Simulation summary

According to EAM (force field), Co$_4$PtPdNi$_2$ in Cmmm, no. 65 (at 10 GPa) has a shear modulus (VRH average) of 65.33 GPa, a Young's modulus E in the Hill approximation of 178.9 GPa, a Poisson's ratio from the Hill-averaged bulk and shear moduli of 0.369, a longitudinal wave velocity of the polycrystalline aggregate of 5.140 km/s, a S-wave velocity of the polycrystalline material of 2.341 km/s and a Debye temperature Θ$_D$ from the average sound velocity of 349.1 K.
According to PET-OMat-S (machine-learned potential), Zr3Co4Ge4 in Immm has a shear modulus (VRH average) of 86.67 GPa, a Young's modulus E in the Hill approximation of 219.9 GPa, a Poisson's ratio from the Hill-averaged bulk and shear moduli of 0.269, a longitudinal wave velocity of the polycrystalline aggregate of 5.844 km/s, a S-wave velocity of the polycrystalline material of 3.287 km/s and a Debye temperature Θ$_D$ from the average sound velocity of 441.0 K.
According to SevenNet-l3i5 (machine-learned potential), MnGeSb$_2$O$_8$ in Cmmm, no. 65 (remark: not the ground state) has a shear modulus (VRH average) of 79.72 GPa, a Young's modulus E in the Hill approximation of 205.8 GPa, a Poisson's ratio from the Hill-averaged bulk and shear moduli of 0.291, a longitudinal wave velocity of the polycrystalline aggregate of 6.745 km/s, a S-wave velocity of the polycrystalline material of 3.664 km/s and a Debye temperature Θ$_D$ from the average sound velocity of 537.2 K.
According to SevenNet-0 (machine-learned potential), Ba$_2$ZrO$_2$Se$_2$ in I4/mmm, no. 139 has a shear modulus (VRH average) of 21.25 GPa, a Young's modulus E in the Hill approximation of 56.76 GPa, a second-order elastic constant C$_{11}$ of 139.0 GPa, a second-order elastic constant C$_{12}$ of 83.32 GPa, a second-order elastic constant C$_{13}$ of 22.20 GPa and a second-order elastic constant C$_{33}$ of 60.48 GPa.
At the PET-MAD-S 1.6 (machine-learned potential) level, Ba$_2$CaMgCd$_2$N$_2$As$_2$ in Cm, no. 8 shows a shear modulus (VRH average) of 32.61 GPa, a Young's modulus E in the Hill approximation of 82.38 GPa, a Poisson's ratio from the Hill-averaged bulk and shear moduli of 0.263, a longitudinal wave velocity of the polycrystalline aggregate of 4.258 km/s, a S-wave velocity of the polycrystalline material of 2.414 km/s and a Debye temperature Θ$_D$ from the average sound velocity of 285.2 K.
According to rVV10, LiC$_2$N$_3$ in Cmcm, no. 63 has a shear modulus (VRH average) of 17.06 GPa, a Young's modulus E in the Hill approximation of 44.02 GPa and a Poisson's ratio from the Hill-averaged bulk and shear moduli of 0.290.
At the SevenNet-l3i5 (machine-learned potential) level, CsRbLa$_2$O$_4$ in P$\bar{6}$m2, no. 187 shows a shear modulus (VRH average) of 27.09 GPa, a Young's modulus E in the Hill approximation of 71.09 GPa, a second-order elastic constant C$_{11}$ of 136.8 GPa, a second-order elastic constant C$_{12}$ of 54.68 GPa, a second-order elastic constant C$_{13}$ of 26.29 GPa and a second-order elastic constant C$_{33}$ of 96.12 GPa.
According to PET-OMat-S (machine-learned potential), Au$_2$CoGeS$_4$ in Pmn2$_1$, no. 31 (remark: not the ground state; doubtful: it relaxed to a cell whose proportions differ from the given one's by over 8%) has a shear modulus (VRH average) of 7.81 GPa, a Young's modulus E in the Hill approximation of 19.64 GPa, a Poisson's ratio from the Hill-averaged bulk and shear moduli of 0.258, a longitudinal wave velocity of the polycrystalline aggregate of 2.005 km/s, a S-wave velocity of the polycrystalline material of 1.146 km/s and a Debye temperature Θ$_D$ from the average sound velocity of 133.7 K.